Compound, Symmetry, Case, Functional, Remark, Result
Zr₃TiSi₄, Pm, "In(Si) defect (site 2 of 4), sublattice concentration 1/16", r2SCAN, -, unit-cell parameter a 5.286 Å; b 3.778 Å; lattice constant c 6.944 Å; average distance from the dopant site to its 9 nearest neighbors 2.805 Å; relative change in mean atomic volume 2.006 %
MnFeCo₆, Pmm2, "Ni(Co) defect (site 5 of 6), sublattice concentration 1/24", PBE, doubtful, unit-cell parameter a 2.495 Å; b 4.027 Å; lattice constant c 8.688 Å; average distance from the dopant site to its 12 nearest neighbors 2.493 Å; relative change in mean atomic volume 0.248 %
GeSi₃O₈, Cmmm, "neutral Vac(O) defect (site 3 of 3), 24-atom supercell, elemental reference states", PBEsol, doubtful: it includes the strain energy of another functional's geometry, defect formation enthalpy ΔHf 6.46 eV
Cd2SSe, P4/mmm, "(110) surface, 5.5 Å film", LDA, doubtful: it includes the strain energy of another functional's geometry, E_surf 0.39 J/m²
Ni2Ge, Pnma, "(010) surface, 5.7 Å film", PBEsol, -, nearest-neighbor distance averaged over all atoms 2.360 Å; extent of the slab's atomic coordinates along the surface normal 4.105 Å; minimum atomic pair distance r_min 2.332 Å
Ga6Te3Se2S, -, sheet, HSE06@PBE, doubtful, ionisation energy 5.93 eV
rutile-type ZrO₂, -, "N(O) defect, sublattice concentration 1/16", PBEsol, -, total spin moment ms of the cell 1 μ_B; maximum spin magnetic moment on a single atom 0.586 μ_B
AlIn₇Ga₄Te₂Se₁₀, -, 2D form, PBE, doubtful, electron affinity 4.27 eV